When La substituting for Y (LaY) (site 2 of 2) in Y6As5S [C2/m] (1 of 18 replaced) is calculated with r2SCAN, the substitutional energy is 0.2 eV.